Calculated properties

MnRh2In (space group P4/mmm) (+1% biaxial strain in the (001) plane) was studied in DFT-PBEsol, where its magnetic moment per atom equals 1.07 μB/atom. Within DFT-PBEsol, AlCd2CuTe4 (space group #121) (remark: without LO-TO splitting) is found to have a maximum zone-center phonon frequency (no LO-TO splitting) of 296 cm⁻¹. Nb2Mg2O7 (space group #12) was studied in TPSS (remark: doubtful: it includes the strain energy of another functional's geometry), where its heat of formation equals -2.59 eV per atom. AcInOSe2 (space group P4/nmm) was studied in DFT-HSE06, where its cell volume per atom equals 24.3 Å^3/atom. Within DFT-PBEsol, CoFeZr4 (space group #97) is found to have a cell volume per atom of 17.9 Å^3/atom. Zr5Se4 (space group #87) (+1% uniaxial strain along [110]) was studied in DFT-PBEsol, where its density of states within about 0.2 eV of the Fermi energy equals 0.643 states/eV per atom, its strain energy per atom equals 0.583 meV/atom and its uniaxial stress (tension positive) equals 0.851 GPa. Zn2MnBa2As2O2 (space group #139) (no spin) was studied in DFT-r2SCAN (remark: doubtful: it includes the strain energy of another functional's geometry), where its E − EFM (FM-initialized reference) equals 2839 meV per Mn atom. Within HSE03, Ru3Zr3Si2Ge (space group #174) is found to have a density of states within about 0.4 eV of the Fermi energy of 0.380 states/eV per atom.